First-principles data

Q: What does the study of a defect (r2SCAN, against HSE06's band edges) give for nitrogen incorporated on the oxygen sublattice in Cu₂GeO₃ (Cc)?
A: The defect's formation energy in mid-gap, under the growth that favours it is 1.76 eV.

Q: What does the study of a defect (r2SCAN, against HSE06's band edges) give for the silver interstitial in MgO (magnesium oxide) (Fm-3m)?
A: The defect's formation energy in mid-gap, under the growth that favours it is 9.95 eV and the mid-gap cost of interstitial Ag from its element is 9.95 eV.

Q: What does the study of a defect (r2SCAN, against HSE06's band edges) give for the hydrogen interstitial in Tm₂O₂Se (thulium oxyselenide) (P-3m1)?
A: The defect's formation energy in mid-gap, under the growth that favours it is 1.30 eV and the formation energy of interstitial H⁺ at the valence-band top is 0.69 eV.

Q: What does the study of a defect (r2SCAN, against HSE06's band edges) give for the fluorine interstitial in Al₆Ca₂O₁₁ (P4₂/mnm)?
A: The defect's formation energy in mid-gap, under the growth that favours it is 3.67 eV and the mid-gap cost of interstitial F from its element is 0.13 eV.

Task: estimate the the study of a defect (r2SCAN+rVV10, against HSE06's band edges, with one trapped carrier's self-interaction removed) result for Zn on Al's site in MgAlSbTe (Pc).
Answer: defect's formation energy in mid-gap, under the growth that favours it -0.02 eV

Task: estimate the the study of a defect (r2SCAN+rVV10, against HSE06's band edges) result for the hydrogen interstitial in Sn₃O₂I₂ (Pnma).
Answer: defect's formation energy in mid-gap, under the growth that favours it 1.27 eV

Q: What does the study of a defect (r2SCAN, against HSE06's band edges, with one trapped carrier's self-interaction removed) give for Li on Zn's site in CuMg4Zn12Be2AlTe20 (I-4)?
A: The defect's formation energy in mid-gap, under the growth that favours it is -0.19 eV.

Task: estimate the the study of a defect (r2SCAN+rVV10, against HSE06's band edges) result for the hydrogen interstitial in CuAu-ordered Ga₂SbAs.
Answer: defect's formation energy in mid-gap, under the growth that favours it 1.86 eV